SiHCl3 + (CH3)2NNH2 → SiHCl2NHN(CH3)2 + HCl (gas-phase protonolysis) was studied in ωB97M-V//ωB97X-D3(BJ), where its ΔHr(T = 298 K) equals 13.5 kJ/mol, its reaction Gibbs energy ΔrG at 100 °C and 1 bar equals 21.4 kJ/mol, its reaction Gibbs energy ΔrG at 200 °C and 1 bar equals 24.0 kJ/mol, its reaction Gibbs energy ΔrG at 300 °C and 1 bar equals 26.6 kJ/mol and its reaction Gibbs energy ΔrG at 400 °C and 1 bar equals 29.2 kJ/mol.